Calculated properties

crystal & space group & method & number of 5d electrons per lanthanum atom in filled states & normalized first moment of the occupied La 5d projected density of states about E_F [eV] & number of 4f electrons per lanthanum atom in filled states & normalized first moment of the occupied La 4f projected density of states about E_F [eV] & number of 5d electrons per gold atom in filled states & normalized first moment of the occupied Au 5d projected density of states about E_F [eV] \\
\hline
LaAu2GaAl & I-4m2, #119 & r2SCAN meta-GGA & 2.1 & -2.37 & 0.2 & -1.81 & 9.5 & -5.30 \\